At the rev-vdW-DF2 level, the band of the Si-O stretch of O bonded to Si and Zr (mixed with the Zr-O stretch of O bonded to Si and Zr; one mode per cell) at the reacting site after the step O-SiMe3* + ZrCl4 → O-ZrCl3* + SiMe3Cl (earlier: SiMe3(NMe2) binds at O-H and loses NMe2 as HNMe2) on SiO2(101) (α-cristobalite, 4.9 single silanols/nm²) (1.6 nm² cell) (remark: not checked against measurements; the product may have lower forms) shows an infrared intensity (per cell, field normal to the surface) of 430 km/mol. According to DFT-PBEsol, the band of the rock of CH2 bonded to C and Ir (mixed with the rock of CH3 bonded to C; one mode per cell) at the reacting site before the step Et* + H* → C2H6 (earlier: C2H6 dissociates at a bond to H) on bare Ir(111) surface (1.0 nm² cell) (remark: not checked against measurements) has an infrared intensity (per cell, field normal to the surface) of 0.0 km/mol. According to r2SCAN+rVV10, the band of the antisymmetric deformation of GeH3 bonded to Ge (2 modes per cell) at the reacting site after the step Ge2H6(g) → Ge2H5* + H* (at the two atoms of one dimer (bare Si and bare Ge)) on otherwise H-covered Si(001)-2×1 (2.4 nm² cell) (remark: not checked against measurements; the product may have lower forms) has an infrared intensity (per cell, field normal to the surface) of 16 km/mol. According to DFT-PBEsol, the band of the bend of OH bonded to Ga and In (mixed with the antisymmetric deformation of SiH3 bonded to O; the higher in wavenumber of 2 such; 2 modes per cell) at the reacting site before the step O-H* + O-SiH3* → (O)2SiH2* + H2 (earlier: SiH3(NiPr2) binds at O-H and loses NiPr2 as HNiPr2) on amorphous InGaZnO4 surface with 6.9 OH groups per nm² (1.2 nm² cell) (remark: not checked against measurements; one small patch, and a learned potential made the glass) has an infrared intensity (per cell, field normal to the surface) of 21 km/mol.